Calculated properties

## arsenic triselenide (space group C2/m), Te on the Se site, Wyckoff letter i, multiplicity 4, bonded to 3 As, mean bond length 2.62 Å
DD-RSH-CAM results
nearest-neighbor Te-As distance (charge state 0): 2.69 Å
tellurium displacement from the lattice site in the 0 charge state: 0.22 Å